DFT results

1L AgGaP<sub>2</sub>S<sub>6</sub> (CuInP<sub>2</sub>S<sub>6</sub> prototype) (geometry optimization started from a polar phase) was studied in r²SCAN (remark: the same calculation in r2SCAN+rVV10 missed its lab check; it has no polar well), where its height of the mobile cation above the mid-plane of the layer equals 0.001 Å.